{"compound": "AlPO4", "space_group": "P21", "method": "r²SCAN+rVV10", "net magnetic moment μ [μB/atom]": 0.00}
{"compound": "Hf2NbHgB4", "space_group": "R-3m", "system": "spin-orbit: if heavy", "method": "the Boltzmann equation for a metal (on r²SCAN's electron-phonon coupling, with PBEsol's spin-orbit correction)", "phonon contribution to the electrical resistivity at 300 K [μΩ-cm]": 14.78, "phonon-limited resistivity at 300 K along the most conductive direction (r2SCAN, with any spin-orbit correction) [μΩ-cm]": 11.00, "resistivity anisotropy ρ_max/ρ_min (r2SCAN, with any spin-orbit correction)": 4.29, "electron mean free path λ at 300 K (r2SCAN, with any SOC correction) [nm]": 11.5, "Drude momentum relaxation time of electrons at 300 K in r2SCAN, with any spin-orbit coupling correction included [fs]": 17.2, "ρ(300 K) for 8 nm × 8 nm wire (r2SCAN, SOC-corrected where applicable) [μΩ-cm]": 21.2}
{"compound": "Na3B7O12", "space_group": "F-43c", "method": "a learned potential, harmonic, on a structure that the potential relaxed and DFT didn't", "MLIP-predicted lowest ω_opt(Γ) (< 0 if imaginary) [1/cm]": 68, "maximum phonon frequency at Γ from a machine-learned interatomic potential (no NAC) [1/cm]": 1454, "lowest phonon frequency at cell-doubling wavevectors from a machine-learning potential (negative if imaginary) [1/cm]": 57, "MLIP minimum phonon frequency ω_min (negative if imaginary, otherwise 0) [1/cm]": 0, "MLIP maximum phonon frequency [1/cm]": 1470, "average phonon frequency from a machine-learning interatomic potential [1/cm]": 636}
{"compound": "InO", "space_group": "I4/mmm", "system": "temperature: 300", "method": "derived from AMSET without the carriers' screening of phonons (r²SCAN's bands fitted to HSE06's, with spin-orbit coupling), and from the phonons' Boltzmann equation (r²SCAN)", "ZT_max (n-type, T = 900 K, κph scaled from 300 K)": 0.050}
{"compound": "Al2WO6", "space_group": "P42/mnm", "system": "temperature: 300", "method": "r²SCAN+U", "lattice thermal conductivity along the most conductive direction at 300 K (BTE, r2SCAN+U) [W m-1 K-1]": 15.74, "average κL at 300 K without isotope scattering (r2SCAN+U, phonon BTE) [W m-1 K-1]": 15.42, "four-phonon contribution to the total scattering rate of heat-carrying phonons at 300 K (BTE, r2SCAN+U) [%]": 3.0, "r2SCAN+U BTE phonon MFP at 50% thermal conductivity accumulation at 300 K [nm]": 64.0, "BTE-calculated LTC along the a axis at 300 K using r2SCAN+U [W m-1 K-1]": 15.74, "lattice contribution to the thermal conductivity along b at 300 K (Peierls–Boltzmann equation, r2SCAN with a Hubbard U correction) [W m-1 K-1]": 15.74}
{"compound": "Ba3AlN3", "space_group": "C2/m", "method": "DFT-r2SCAN", "net magnetic moment μ [μB/atom]": 0.00}
{"compound": "Ca2Ge3O8", "space_group": "C2/m", "method": "DFT-r2SCAN", "formation energy per atom [eV per atom]": -2.36}
{"compound": "inverse perovskite LiBaF3", "method": "DFT-HSE06", "formation energy per atom [eV per atom]": -3.63}
{"compound": "Mg2PdCu3", "space_group": "P6_3/mmc", "method": "DFT-r2SCAN", "median-to-maximum ratio of the plasma frequencies along the three principal axes": 0.90, "solar-weighted absorptance of a planar surface [%]": 20, "visible light transmittance of a film 10 nm thick [%]": 38, "−ε1/ε2 at 800 nm": 2.46, "reflectance R at λ = 800 nm [%]": 87, "polarised reflectance contrast ΔR at 800 nm [points]": 0}
{"compound": "Mn15FeO32(NO2)", "space_group": "P1", "method": "r²SCAN+U", "modulus of elasticity in shear [GPa]": 52, "modulus of elasticity in tension [GPa]": 138}
{"compound": "GeNb9O9Cl20F", "space_group": "P1", "method": "r²SCAN+D4", "modulus of elasticity in shear [GPa]": 16, "modulus of elasticity in tension [GPa]": 38}
{"compound": "Cu2Ti3O8", "space_group": "C2/m", "method": "HSE06, on the structure from r²SCAN+U, of the electrons alone, at long wavelengths", "birefringence": 0.277, "n": 2.246}
{"compound": "Sr2AgCu2V3O12", "space_group": "C2/c", "method": "r²SCAN+U", "remark": "the magnetic order is undecided", "maximum local moment m_max [Bohr magnetons]": 0.74, "magnetization [T]": 0.05, "energetic preference for ferromagnetism over the lowest-lying alternative ordering [meV per magnetic atom]": 0.0}
{"compound": "ZnS", "space_group": "P6_3/mmc", "method": "DFT-HSE06", "formation energy per atom [eV per atom]": -0.80, "observed": "ZnS (sphalerite, F-43m): formation enthalpy = -202.9 kJ/mol (298 K)"}
{"compound": "chalcopyrite ZnGeSb2", "space_group": "I-42d", "method": "r²SCAN+rVV10", "largest eigenvalue of κ_lat (r2SCAN, phonon BTE, T = 300 K) [W m-1 K-1]": 16.93}
{"compound": "MgHfS3", "space_group": "R-3", "method": "DFT-HSE06", "calculated band gap Eg [eV]": 2.73}